Simulation summary

CuPt-ordered GaP₀.₅As₀.₅ | DFT-PBEsol | volume: 21 Å3/atom
TaWSSe3 [P3m1] | DFT (LDA) | DOS near EF (about ±0.4 eV): 0.374 states/eV per atom
GaP [#156], Ge-on-P substitution, 1 in every 18 substituted | DFT-PBE | unit cell dimension a: 3.891 Å | cell length c: 6.411 Å | average bond length at the dopant site (4 nearest neighbors): 2.424 Å | ΔV/V (per-atom volumes): 0.787 %
double perovskite Cs2AgInF6 [Fm-3m], O substituting for F, 16.7% O | mBJ | net spin magnetisation per cell: 1 Bohr magnetons | largest single-site spin moment (m_max): 0.444 Bohr magnetons
AgCu₃Li₄S₄ [#121] | DFT-r2SCAN | electron effective mass: 0.13 mₑ
CoNiSi₂V₂ [#115], Ta-on-vanadium substitution, 1 in every 8 substituted | DFT-r2SCAN | net spin magnetisation per cell: 3.945 Bohr magnetons | largest single-site spin moment (m_max): 0.692 Bohr magnetons
(111) vacancy-ordered double perovskite Cl₆Cs₂Mo surface, 12.2 Å slab | DFT-PBE | DOS near EF (about ±0.2 eV): 0.788 states/eV per atom | spin polarization ratio near the Fermi energy: 100 % | largest single-site spin moment (m_max): 1.331 Bohr magnetons
C [#69], B on a lattice site, 1 in every 64 substituted | DFT (LDA) (remark: doubtful: it includes the strain energy of another functional's geometry) | ΔE_sub: 1.2 eV